- HfSn4S9Se (space group No. 8), two-dimensional crystal, 1L: DFT-LDA electron affinity 5.8 eV
- hexagonal Y2O3 (space group No. 164), point defect Mo_Y, 1 out of 12: HSE06 hybrid DFT lattice constant a 3.620 Å, lattice constant c 5.861 Å, mean distance from the doped site to its 7 nearest neighbours 2.355 Å, change in volume per atom -0.946 %
- ZrSn3Se8 (space group No. 10), two-dimensional crystal, 2L: DFT-LDA ionization energy 6.3 eV
- YZr2N3(10-10) surface (space group No. 164), 14.2 Å thin film: DFT-LDA work function 3.6 eV